Q: What does r2SCAN+rVV10 give for HI/(2×2)-O/Ir(111) with a quarter monolayer of fcc-site O (undissociated, 0.98 molecules/nm²) (remark: at best metastable, as a reacted form is lower in r2SCAN+rVV10)?
A: The min. d(I–Ir), adsorbate I to surface Ir is 2.68 Å, the minimum H-bond length, adsorbate I-H···O (H···acceptor distance) is 2.25 Å and the largest Δd(I-H) on adsorption is 0.026 Å.